Simulation summary

| Compound | Symmetry | Case | Theory | Remark | Result | experimental value |
|---|---|---|---|---|---|---|
| Ga2SeS2 | Imm2 | - | BEEF-vdW | - | cell volume per atom 24.0 Å³ per atom | - |
| Y4SiGeS2 | I-4m2 | - | DFT-HSE06 | - | E_form -1.65 eV per atom | - |
| Cs2ZrBr6 | P-3m1 | - | DFT-PBEsol | - | static dielectric constant 8.8 | - |
| Cd8SeTe7 | P-42m | - | DFT-r2SCAN | doubtful | isotropic average of the lattice thermal conductivity tensor at 300 K 4.736 W/mK; basal-plane (⊥ c) lattice thermal conductivity at T = 300 K 4.781 W/mK; c-axis lattice thermal conductivity at 300 K 4.647 W/mK; average lattice thermal conductivity of the isotopically pure crystal at 300 K 4.787 W/mK | - |
| IrNb | P4/mmm | - | PBEsol+SOC | - | minimum optical phonon frequency ω_min at the Γ point (imaginary modes negative) 151.0 cm-1 | - |
| VAuO3 | R-3 | - | r2SCAN+rVV10 | - | orientationally averaged effective hole mass (harmonic average) 1.695 m0 | - |
| AgSrBa2 | P4mm | - | DFT-PBEsol | - | E_form -0.11 eV per atom | - |
| AlGaNAs | R3m | - | rVV10 | - | electronic DOS in a window of about ±0.2 eV centered on the Fermi energy 0.121 states/eV per atom | - |
| AlGaAs2 | C2/m | - | DFT-PBEsol | - | minimum optical phonon frequency ω_min at the Γ point (imaginary modes negative) 50.19 cm-1; isotropic average of the lattice thermal conductivity tensor at 300 K 22.86 W/mK; average lattice thermal conductivity of the isotopically pure crystal at 300 K 23.12 W/mK | Al0.5Ga0.5As (alloy, F-43m): thermal conductivity 11 W/(m K) (alloy) |
| Pt4Ta | I4/m | - | DFT-r2SCAN | - | minimum optical phonon frequency ω_min at the Γ point (imaginary modes negative) 95.03 cm-1 | - |
| Ir3Mo | P6_3/mmc | +1.2% biaxial strain in the (11-20) plane | DFT-r2SCAN | - | strain component in the direction normal to (11-20) -0.732 % | - |
| AlCuNi | Cmcm | - | DFT-HSE06 | - | bulk modulus B 154 GPa | - |
| Zn3Ca2S4Se | I-4m2 | - | DFT-HSE06 | - | calculated Eg^dir 3.145 eV; orientationally averaged effective hole mass (harmonic average) 1.359 m0 | - |
| TaV2TiSi4 | Pmm2 | - | vdW-DF2 | - | E_form -0.05 eV per atom | - |
| MoHf2 | C2/m | - | DFT-r2SCAN | - | electronic DOS in a window of about ±0.2 eV centered on the Fermi energy 1.267 states/eV per atom; Fermi velocity averaged over the Fermi surface 3.576 10⁵ m/s; Drude ħω_p (rms average over x, y and z) 5.252 eV; orientation-averaged ρλ product 7.654 10⁻¹⁶ Ω m² | - |
| Sn3GeRuP4 | P1 | - | DFT-PBEsol | doubtful | average electron effective mass 0.21 m0 | - |